## PbAg2GeS4 [C2/m, #12]
DFT-PBE results
E_form: -0.15 eV per atom
expt.: PbAg2GeS4 (phase not stated): formation enthalpy -303.6 kJ/mol (298 K, saturated solid solution based on the compound, extrapolated from 240-290 C, EMF)

## In4P2AsSb [P-4m2]
PET-OMat-S (machine-learned potential) results
total energy with respect to the Pmm2-ordered phase: 2.077 meV atom⁻¹

## ordered Mg0.5Zn0.5 [P6_3/mmc, #194], -1.2% uniaxial strain parallel to [0001]
DFT-PBE results
⟨ε⊥⟩: 0.338 %

## GaB2N2P [Amm2, #38], in the AlB2N2P lattice
r2SCAN+rVV10 results
calculated band gap: 1.19 eV

## Ga2AlAs3 [P3m1], -1.5% biaxial strain in the (0001) plane
GFN1-xTB (tight binding) results
remark: without LO-TO splitting
highest optical phonon frequency at Γ: 334 cm⁻¹

## HfCo2Si2 [I4/mmm, #139], (001) in-plane biaxial strain of +1.6%, no out-of-plane cell relaxation
DFT-PBE results
calculated band gap: 0.00 eV

## ordered Ga0.5Al0.5P [P3m1, #156], under 1 GPa
DFT-PBE results
average volume per atom: 20.9 Å³ per atom

## Ga2CS [R-3m, #166]
DFT-PBEsol results
electronic DOS g(EF): 0.316 states/eV per atom
mean carrier speed at the Fermi energy: 6.496 10⁵ m/s